| Compound | Symmetry | Theory | Remark | Result |
|---|---|---|---|---|
| Mn2Au3Sb3 | P3_1 | r2SCAN+rVV10 | - | volume 23.4 Å³ per atom |
| BiTi11N11 | P4/nmm | r2SCAN | - | density 5.94 g/cm³; energy above competing phases 53 meV/atom; cohesive energy 6.43 eV/atom; states at Fermi level 0.39 per eV per atom |
| Co2VO6 | P-31m | r2SCAN | - | formation energy -1.62 eV per atom |
| Ba5Tc6O18 | P-6m2 | r2SCAN | - | volume 13.7 Å³ per atom |
| LiNd2OsO6 | P21/c | HSE06 | 4f levels left out | calculated least direct gap 2.43 eV |
| Rh4Zn3Si | R-3m | r2SCAN | - | volume 13.0 Å³ per atom |
| BaYZrPdAu | Cmcm | r2SCAN | - | density 7.11 g/cm³; energy above competing phases 71 meV/atom; cohesive energy 4.50 eV/atom; states at Fermi level 0.85 per eV per atom |
| BaZnSbTe4 | I4/mcm | r2SCAN | - | density 5.17 g/cm³; energy above competing phases 206 meV/atom; cohesive energy 2.78 eV/atom; states at Fermi level 0.12 per eV per atom |